First-principles data

According to r2SCAN, SnCsIClBr [Pmm2] (superlattice with 2/2 periodicity) has a mean interatomic distance between chlorine and its 2 nearest neighbouring atoms of 2.895 Å.